## Pm-3m FeNi3(100) on P4/mbm RbAlF4(001)
r2SCAN+rVV10 results
remark: this method failed a lab check: work of separation
W_sep: 0.184 J m⁻²

## BaS(100) with a LiBr(100) overlayer
r2SCAN+rVV10 results
W_sep: 0.458 J m⁻²
shortest nearest-neighbor distance across the interface: 2.44 Å
interface dipole Δ: 1.47 eV

## Li2Se(111) with a hexagonal Si3N4(0001) overlayer, lattice match 2
r2SCAN+rVV10 results
W_sep: 1.92 J m⁻²
shortest nearest-neighbor distance across the interface: 2.02 Å
interface dipole Δ: 1.77 eV

## Cu(100) with a Ta4N5(001) overlayer
r2SCAN+rVV10 results
W_sep: 2.08 J m⁻²
shortest nearest-neighbor distance across the interface: 2.05 Å
contact potential across the interface: -1.69 eV